| Compound | System | Method | Remark | Result |
|---|---|---|---|---|
| MnP-type RhSi(010) carrying a lone F adsorbate in every surface cell | lateral cell area of 142 Å² | r2SCAN + Boltzmann transport | this method missed its lab check on pure metals | drift-momentum loss fraction 1 − p on electron scattering (specular = 0) 0.723; direction-averaged (ρ − ρ_bulk)·d per surface of a thick film 143.93 μΩ cm nm; surface-scattering contribution to the resistivity–thickness product per surface, thick-film limit, current along [100] 238.54 μΩ cm nm; surface-scattering contribution to the resistivity–thickness product per surface, thick-film limit, current along [001] 49.28 μΩ cm nm; diffuse scattering cross section per defect -1.2 Å²; Δ(ρt) relative to the clean surface, per defect per nm² -2.32 μΩ cm nm |
| substitutional W on the Nb site at the 180° (11-20) domain wall of LiNbO₃ (R3c) | Y-type wall, q = +1, defect at (0, 0, 0) in the rhombohedral cell of the paraelectric parent, 82 Å² of wall per defect | HSE06 on r2SCAN+rVV10 geometries | not checked against measurements; uncorrected for its images' field, which can attract the wall | barrier to the wall stepping through the defect in the more favorable direction 0.215 eV; energy barrier for the domain wall to step through the defect in the harder direction 0.218 eV; overall energy barrier for the domain wall to pass the defect, easier direction 0.225 eV; overall energy barrier for the domain wall to pass the defect, harder direction 0.229 eV |
| gas-phase dissociation (SiMe2OMe)2O → CH3Si(O)(CH3)OSi(CH3)2OCH3 + CH3 | parent molecule: 1,3-dimethoxytetramethyldisiloxane | r2SCAN-D4//ωB97X-D3(BJ) | not checked against measurements | bond dissociation energy at 0 K 3.62 eV |
| clean Ru(0001) | reaction Ru(chd)(CO)3 → Ru(chd)(CO)2* + CO* (Ru(chd)(CO)3 = tricarbonyl(1,3-cyclohexadiene)ruthenium) at a full inhibitor layer of (dimethylamino)trimethylsilane (bound by SiMe3(NMe2) → SiC5H14N* + ½ H2; 1.9 per nm²), 1.57 nm² periodic slab model | rev-vdW-DF2//r2SCAN+rVV10 | not checked against measurements; the inhibitors move aside, over an unknown barrier; the top may be a constrained point on the way into the layer | TS energy relative to separated reactants -0.22 eV; ΔE‡ shift of the TS level by the inhibitor (inhibited − uninhibited, best site on each) 3.22 eV |
| self-trapped holes (a peroxide at charge +2) in amorphous In-Ga-Zn oxide (In:Ga:Zn = 3:1:1) | on atoms within a few Å of an O site at the top of the valence band, originally bonded to Zn at 1.98 Å, Ga at 2.01 Å, In at 2.14 Å, In at 2.27 Å | HISS | a learned potential made the glass; not checked against measurements, and a related check on crystals missed; one site in one model | transition level ε(2+/0) measured down from the CBM 1.78 eV; transition level ε(2+/0) measured from the VBM 1.23 eV |
| Pca2₁ Hf₀.₅Zr₀.₅O₂ with 6.25% Ti on the cation sites | Hf₁₅Zr₁₅Ti₂O₆₄ SQS supercell, one configuration, matched to the polar phase's (111) plane at -1% biaxial strain, own lowest-energy orientation | HSE06 on r2SCAN+rVV10 geometries | not checked against measurements | calculated energy band gap (counting any defect levels) 4.72 eV |
| hydroxylated monoclinic ZrO2(-111), with 4.5 bridging OH per nm² | C atom (in C2F3O2; bonded to 2 O and C) of the adsorbed product of the step OH* + CF3COOH → O2CCF3* + H2O, coverage 0.75 per nm² | HSE06 ΔSCF on r2SCAN+rVV10 geometries | not checked against measurements; the product may have lower forms; less sure, as electrons probably drifted into a level that the hole pulls down | C 1s core-level shift with respect to C bound to 2 O and another C in gaseous CF₃COOH -2.49 eV |
| bare, unpassivated NiSi(010) (space group No. 62, Pnma setting, b shortest) | surface Si atom (bonded to 4 Ni and Si, and to C of the adsorbate; level with the adsorbate-free surface's top heavy atom; one of 2 alike) beside reacted GaMe3 (split into CH3Ga (on Ni and Si) and 2 × CH3 (on Si)), adsorbed at an areal density of 0.89/nm² | r2SCAN on r2SCAN+rVV10 geometries | the thin slab distorts; the surface is metastable, as it has a lower form; other products may be lower | ground-state q_Bader(Si) 1.05 e; Bader charge of Si with the core hole (hole charge included) 0.10 e; highest minus lowest initial-state Si 2p3/2 core-level shift (CLS) among like atoms 0.07 eV |
| single Ir atom on unsupported 1H-phase MoTe₂ monolayer with one substitutional O at an upper-face Te site | adsorption from the upper side, relaxed | r2SCAN+rVV10 | - | Ir Bader charge -0.30 e; Hirshfeld magnetic moment of Ir 0.28 Bohr magnetons; M_tot 1 Bohr magnetons; nearest-neighbour Ir–O distance 2.22 Å; nearest-neighbour Ir–Mo distance 2.42 Å; nearest-neighbour Ir–Te distance 2.47 Å |
| a regular Al-O bond near the interface of amorphous Al2O3 on amorphous InGaZnO4 | 0.8 Å into the amorphous Al2O3 from interface 2, total charge 0, reaction: Al-O + H2 → Al-H + H-O | HISS + transition-state theory with a kT/h prefactor | one path at one site in one model; not checked against measurements | base-10 logarithm of the zero-point-corrected forward rate in s⁻¹ at 125 °C 4.0; base-10 logarithm of the zero-point-corrected forward rate in s⁻¹ at 400 °C 7.9 |
| gas-phase DEA reaction SeOF + e⁻ → SeO + F⁻ | - | B2GP-PLYP-D3(BJ)//ωB97X-D3(BJ) | not checked against measurements | reaction threshold energy from thermochemistry at 0 K -0.06 eV |
| clean GaN(10-10) | reaction NH3(g) → NH2* + H* (dissociative adsorption; NH2 goes to the Al atom and H to the N atom) at two bonded surface atoms (bare Al and bare N), 1.32 nm² cell | transition-state theory on ωB97M-V//r2SCAN+rVV10 | r2SCAN+rVV10 missed its lab check on barriers | log k (base 10, s⁻¹) referenced to the adsorbed state, T = 700 °C 9.3; log k (base 10, s⁻¹) referenced to the adsorbed state, T = 900 °C 10.0; log k (base 10, s⁻¹) referenced to the adsorbed state, T = 1100 °C 10.5 |
| GaN(0001) with NH₃ on one quarter of the topmost Ga atoms and NH₂ on all the others | band of the Ga-N stretch of NH3 bonded to Ga (3 modes per cell), slab model with a cell area of 1.0 nm² | PBEsol | not checked against measurements; the slab has an unscreened polarization field | infrared intensity I_⊥ (per cell, field perpendicular to the surface plane) 1.3 km/mol |
| dissociation of adsorbed CH₃NCHC(CH₂)OH into adsorbed CH₃NCHC(CH₂)O and an adsorbed H atom on Ni-terminated δ-Ni₂Si(100) (axes b < a < c) | - | r2SCAN+rVV10//rev-vdW-DF2 | the same calculation in rev-vdW-DF2 missed its lab check | energy barrier for the surface reaction from the adsorbed initial state 0.98 eV; TS energy vs. gas-phase reactant -1.41 eV |
| diamond-cubic Ge | N_Ge, μ_tot(q = +1) = 0 μB, μ_tot(q = 0) = 1 μB | DD-r2SCAN | - | mass-weighted lattice relaxation ΔQ between the +1 and 0 charge states 0.82 amu^½ Å; maximum atomic displacement between charge states +1 and 0 0.02 Å |
| gaseous ZrCl4(PH3)⁻ | doublet, anion of: tetrachloro(phosphine)zirconium | ωB97X-D3(BJ) | - | Hirshfeld partial charge on zirconium 0.28 e; min. signed Hirshfeld charge on one Cl atom -0.37 e; highest Hirshfeld charge on any Cl atom -0.33 e; sum of Hirshfeld atomic charges over the phosphine ligand 0.09 e; spin population (Hirshfeld) of the zirconium atom 0.75; lowest spin population on an individual chlorine atom from Hirshfeld analysis 0.03 |